Computed values

At the PET-MAD-S 1.6 (machine-learned potential) level, HfTa2AlC4 (P1) (P1 order with 58% unlike pairs) shows a transverse wave speed cT in a polycrystalline solid of 3.935 km/s and a ΘD (elastic) of 580.8 K.

At the r2SCAN level, MgHg5S6 (C222) shows a transverse wave speed cT in a polycrystalline solid of 1.534 km/s and a ΘD (elastic) of 175.1 K.

At the HSE06 level, Hf2ZrN (Cmmm, no. 65) shows a transverse wave speed cT in a polycrystalline solid of 2.742 km/s and a ΘD (elastic) of 348.2 K.

At the optB88-vdW level, B19 WIr shows a transverse wave speed cT in a polycrystalline solid of 2.986 km/s and a ΘD (elastic) of 399.0 K.

At the PBEsol level, Cr2WCo5 (Cmmm) shows a transverse wave speed cT in a polycrystalline solid of 3.558 km/s and a ΘD (elastic) of 532.5 K.

According to N12, Ba2SrPbTe4 (P2/m, no. 10) has a transverse wave speed cT in a polycrystalline solid of 1.773 km/s and a ΘD (elastic) of 173.2 K.

At the PBEsol level, MgPbZn2Se2S2 (Cm, no. 8) shows a transverse wave speed cT in a polycrystalline solid of 1.602 km/s and a ΘD (elastic) of 190.3 K.

According to MACE-MPA-0 (machine-learned potential), InAu2Sb (P-1, no. 2) has a transverse wave speed cT in a polycrystalline solid of 1.118 km/s and a ΘD (elastic) of 132.9 K.

At the PET-OMat-S+D3(BJ) (machine-learned potential) level, Cu2CdSiTe4 (Aem2) shows a transverse wave speed cT in a polycrystalline solid of 1.848 km/s and a ΘD (elastic) of 204.8 K.

At the MACE-MPA-0 (machine-learned potential) level, SrCuO6I (P-31c, no. 163) shows a transverse wave speed cT in a polycrystalline solid of 2.656 km/s and a ΘD (elastic) of 364.8 K.

According to PET-OMat-S (machine-learned potential), K2CaTiSe4 (P-1) (P-1 order) has a transverse wave speed cT in a polycrystalline solid of 2.381 km/s and a ΘD (elastic) of 260.9 K.

At the PBEsol level, MgCuInTe3 (Cm) shows a transverse wave speed cT in a polycrystalline solid of 1.773 km/s and a ΘD (elastic) of 188.9 K.

According to PBEsol, NiGeO3 (R-3) (R-3 order with 62% unlike pairs) (remark: not the ground state) has a transverse wave speed cT in a polycrystalline solid of 3.466 km/s and a ΘD (elastic) of 542.0 K.

According to PBEsol, ZnSiPAs (Cc, no. 9) has a transverse wave speed cT in a polycrystalline solid of 3.459 km/s and a ΘD (elastic) of 421.4 K.

According to PBEsol, UGeS (P4/nmm, no. 129) has a transverse wave speed cT in a polycrystalline solid of 2.737 km/s and a ΘD (elastic) of 339.6 K.

According to PBEsol, Zn2SbNi3O8 (R-3m, no. 166) (remark: not the ground state) has a transverse wave speed cT in a polycrystalline solid of 3.174 km/s and a ΘD (elastic) of 483.5 K.